{"compound": "rhombohedral CrMo2O6V", "space_group": "R3, rhombohedral", "system": "P = 4 GPa", "method": "PBEsol", "electronic density of states near the Fermi level (within about 0.2 eV) [states/eV per atom]": 0.441}
{"compound": "tetragonal HfSbSr", "space_group": "I4/mmm, tetragonal", "method": "LDA", "electronic density of states near the Fermi level (within about 0.2 eV) [states/eV per atom]": 0.959}
{"compound": "monoclinic Al3Co2Ni", "space_group": "C2/m, monoclinic", "system": "-3% (001) biaxial strain", "method": "LDA", "electronic density of states near the Fermi level (within about 0.2 eV) [states/eV per atom]": 0.416}
{"compound": "orthorhombic B4Mo3", "space_group": "Immm, orthorhombic", "method": "r2SCAN", "electronic density of states near the Fermi level (within about 0.2 eV) [states/eV per atom]": 0.409}
{"compound": "trigonal Hf3O2S2Sc", "space_group": "P3m1, trigonal", "system": "lattice fixed to that of ScHf3C2S2", "method": "optB86b-vdW", "electronic density of states near the Fermi level (within about 0.2 eV) [states/eV per atom]": 0.771}
{"compound": "tetragonal Nb7V", "space_group": "I4/mmm, tetragonal", "method": "PBEsol", "electronic density of states near the Fermi level (within about 0.2 eV) [states/eV per atom]": 1.540, "Hill shear modulus [GPa]": 29.66, "Hill Young's modulus E_H [GPa]": 84.40, "stiffness matrix element C11 [GPa]": 218.1, "stiffness matrix element C12 [GPa]": 189.2, "stiffness matrix element C13 [GPa]": 139.3}
{"compound": "tetragonal Cu2InMg3", "space_group": "P4/mmm, tetragonal", "method": "r2SCAN", "electronic density of states near the Fermi level (within about 0.2 eV) [states/eV per atom]": 0.311}
{"compound": "TaNbMo8", "space_group": "Cmmm", "system": "+2% biaxial strain in the (001) plane, other dimensions held", "method": "LDA", "remark": "doubtful", "electronic density of states near the Fermi level (within about 0.2 eV) [states/eV per atom]": 0.519}
{"compound": "orthorhombic MoTi", "space_group": "Imma, orthorhombic", "method": "LDA", "electronic density of states near the Fermi level (within about 0.2 eV) [states/eV per atom]": 1.250, "mean carrier speed at the Fermi energy [10⁵ m/s]": 3.214}
{"compound": "ScHfN2", "space_group": "P63/mmc", "method": "r2SCAN", "electronic density of states near the Fermi level (within about 0.2 eV) [states/eV per atom]": 0.284, "energy relative to the P4/mmm phase [meV per atom]": 84.55}
{"compound": "trigonal SeSnTe", "space_group": "P-3m1, trigonal", "system": "lattice fixed to that of PtSeTe", "method": "optB88-vdW", "electronic density of states near the Fermi level (within about 0.2 eV) [states/eV per atom]": 0.449}
{"compound": "orthorhombic CGe7", "space_group": "Amm2, orthorhombic", "system": "-1.6% (001) biaxial strain", "method": "PBEsol", "electronic density of states near the Fermi level (within about 0.2 eV) [states/eV per atom]": 0.124, "energy difference ΔE with respect to the unstrained lattice [meV per atom]": 4.364, "average in-plane stress (tensile positive) [GPa]": -2.257}
{"compound": "tetragonal IrNbW2", "space_group": "P4_2/mmc, tetragonal", "system": "lattice fixed to that of Ta2NbIr", "method": "MS-PBEl", "electronic density of states near the Fermi level (within about 0.2 eV) [states/eV per atom]": 1.210}
{"compound": "rhombohedral ordered GaP0.25As0.25Sb0.5", "space_group": "R3m, rhombohedral", "system": "P = 6 GPa", "method": "PBEsol", "electronic density of states near the Fermi level (within about 0.2 eV) [states/eV per atom]": 0.028}
{"compound": "cubic Nb2TiV", "space_group": "F-43m, cubic", "method": "LDA", "electronic density of states near the Fermi level (within about 0.2 eV) [states/eV per atom]": 1.964, "mean carrier speed at the Fermi energy [10⁵ m/s]": 3.472, "Drude plasma energy ħω_p averaged over directions [eV]": 6.918, "direction-averaged resistivity scaling figure of merit (ρ_0λ) [10⁻¹⁶ Ω m²]": 4.133}
{"compound": "orthorhombic CoHfNiZr", "space_group": "Amm2, orthorhombic", "system": "+2% biaxial strain in (001), no Poisson relaxation", "method": "HSE06", "electronic density of states near the Fermi level (within about 0.2 eV) [states/eV per atom]": 0.650, "mean carrier speed at the Fermi energy [10⁵ m/s]": 3.416, "energy difference ΔE with respect to the unstrained lattice [meV per atom]": 13.38, "average in-plane stress (tensile positive) [GPa]": 6.338}